B<sub>2</sub>OS<sub>2</sub> (Cmc2<sub>1</sub>, no. 36)
functional: Slack's formula on r2SCAN's elastic constants
lattice thermal conductivity at 300 K from the Slack model: 42.1 W/m-K